Simulation summary

A-lanthanum oxide, Ge incorporated on the La sublattice (GeLa), charge 0, spin 1/2, about C3v symmetry, nucleus: La with 7 O at 2.38 to 2.76 Å, 5.22 Å from the atom with the most spin, mean of 3 alike / DFT-HSE06 (remark: this charge is never the stable one; the isotropic part lacks core polarization) / smallest-magnitude principal value of the HFC tensor A(¹³⁹La): 8.06 MHz / ¹³⁹La A-tensor principal component (intermediate in magnitude): 8.12 MHz / eigenvalue of the ¹³⁹La hyperfine interaction tensor with the largest absolute value: 8.61 MHz